DFT results

vdW-DF3-opt2 run on RbBiTeS (R3m) finished: volume = 32.9 Å³ per atom
r2SCAN run on SrLuTcH6 (P3m1) finished: volume = 11.4 Å³ per atom
r²SCAN+rVV10 run on Cs2NiTe4 (Cmcm) finished: volume = 40.0 Å³ per atom
r²SCAN+rVV10 run on Cs6Tl4Ca5Br20 (P1) finished: volume = 38.9 Å³ per atom
optB86b-vdW run on Bi2Sn2Te5 (P-3m1) finished: volume = 33.5 Å³ per atom
r2SCAN run on ThIrGe (P-62m) finished: volume = 20.6 Å³ per atom
r²SCAN+D4 run on LiAl(CN2)2 (Pbcn) finished: volume = 9.8 Å³ per atom
r2SCAN run on MgRhTe (F-43m) finished: volume = 20.0 Å³ per atom
r2SCAN run on LiSr2Mg3 (P63/mmc) finished: volume = 31.6 Å³ per atom
r2SCAN run on BaNb2WSe6 (P-6) finished: volume = 25.7 Å³ per atom
r2SCAN run on Cs4AuSb (Cmcm) finished: volume = 47.2 Å³ per atom
r²SCAN+rVV10 run on Li4Sr3CaAs4 (P63mc) finished: volume = 22.7 Å³ per atom
r²SCAN+rVV10 run on NaPdPCl6 (P1) finished: volume = 25.6 Å³ per atom
r²SCAN+rVV10 run on LaBrCl (I4mm) finished: volume = 26.9 Å³ per atom
r2SCAN run on NaBiSb2Te2 (P3m1) finished: volume = 31.9 Å³ per atom
HSE06 run on Li2CdSiTe4 (I-42m) finished: volume = 30.4 Å³ per atom
r2SCAN run on Ac2BiPo (R-3m) finished: volume = 40.8 Å³ per atom
r²SCAN+rVV10 run on Cu2HgSiTe4 (P-42m) finished: volume = 27.7 Å³ per atom
r²SCAN+rVV10 run on Cs6Tl4Ca5Cl20 (P1) finished: volume = 33.6 Å³ per atom
r2SCAN run on NbBeB (P-6m2) finished: volume = 10.1 Å³ per atom
PBEsol run on HgTi2Si2N5 (R-3m) finished: volume = 11.7 Å³ per atom
PBEsol run on NaPdH (P4/mmm) finished: volume = 13.5 Å³ per atom
r2SCAN run on LiYbCu2P2 (P-3m1) finished: volume = 14.8 Å³ per atom
r²SCAN+rVV10 run on CsBr2F (P4/nmm) finished: volume = 32.2 Å³ per atom